Simulation summary

KNaGeF6 [F-43m], (110) slab, d_slab = 8.8 Å / DFT (PBE) / electron affinity: 3.06 eV
CaH2 [Fm-3m], (110) surface, 5.7 Å film / DFT-LDA / electron affinity: 2.17 eV
SnGePCl [Pmn21], sheet, 1 layer / HSE06@PBE / electron affinity: 4.26 eV
MgSn2O3 [C2/m], free-standing 2D crystal, 1 layer thick / PBE+D3(BJ) / electron affinity: 2.48 eV
HfO2, thin film exposing the (001) face, roughly 10 Å in thickness, outermost O sites occupied by Se / DFT (PBE) / electron affinity: 4.14 eV
Tl2O, free-standing 2D crystal / DFT (PBEsol) / electron affinity: 4.11 eV
SrSnMoO6 [P312], (11-20) slab, d_slab = 8.0 Å / DFT (PBE) / electron affinity: 5.49 eV
ordered HgSe0.5Te0.5 [Pmc21], (010) slab, d_slab = 7.7 Å / DFT (PBE) / electron affinity: 4.32 eV
SrAlGeH [P3m1], (11-20) slab, d_slab = 8.5 Å / DFT (PBEsol) / electron affinity: 3.49 eV
ordered W0.5Mo0.5Se2 [C2/m], free-standing 2D crystal, 1 layer thick / DFT-LDA / electron affinity: 3.92 eV
ferroelectric NaNO2, (010) slab, d_slab = 5.4 Å / DFT-LDA / electron affinity: 4.09 eV
SnGe2Se2Te [P3m1], (11-20) surface, 4.2 Å film / optB88-vdW / electron affinity: 4.08 eV